CuHfGe (space group P6_3/mmc)
functional: SOGGA
mean atomic volume: 15.4 Å³/atom

Ga2CdS3Se (space group P1)
functional: SevenNet-l3i5 (machine-learned potential)
K0: 34 GPa

Cd2Au2La (space group I4/mmm)
functional: GGA-PBEsol
intrinsic resistivity at 300 K: 14.9 micro-ohm cm

Mg2ZnCdSe4 (space group I-4)
functional: MACE-MPA-0 (machine-learned potential)
lowest q = 0 optical phonon frequency ν_opt (minus sign if imaginary): 59.63 cm⁻¹

Na2GaAlO4 (space group I-4)
functional: r²SCAN+D3(BJ)
remark: doubtful: it includes the strain energy of another functional's geometry
formation enthalpy: -2.41 eV/atom

MoVP2 (space group Pmc2_1), superlattice, 2/2 stacking
functional: PBEsol+SOC
calculated E_gap: 0.00 eV

ZnLiRbO2 (space group I-4m2)
functional: AM05+U
calculated E_gap: 2.76 eV

ordered SnS0.25Te0.75 (space group R-3m), uniaxial [11-20] strain of -1%
functional: GGA-PBEsol
calculated E_gap: 0.00 eV